With r²SCAN-D4//ωB97X-D3(BJ), we obtain for the gas-phase ion-pair formation e⁻ + Me2C=CH2 → CH3C(CH)CH3⁺ (rearranged) + H⁻ + e⁻ (parent molecule: isobutene) (remark: not checked against measurements) a thermochemical threshold at 0 K of 10.97 eV.

With r²SCAN-D4//ωB97X-D3(BJ), we obtain for the dissociation of an isolated SOBr molecule into SO and Br⁻ upon capture of a free electron (remark: not checked against measurements) a thermochemical threshold at 0 K of -1.36 eV.

With CCSD(T)//ωB97X-D3(BJ), we obtain for the gas-phase dissociative ionization e⁻ + Si(O)Me → SiO + CH3⁺ + 2 e⁻ (remark: not checked against measurements) a thermochemical threshold at 0 K of 10.68 eV.

With CCSD(T)//ωB97X-D3(BJ), we obtain for the gas-phase dissociative electron attachment e⁻ + CF3CF=CHF → CF3CFCH + F⁻ (parent molecule: (Z)-1,2,3,3,3-pentafluoropropene) (remark: not checked against measurements) a thermochemical threshold at 0 K of 1.85 eV.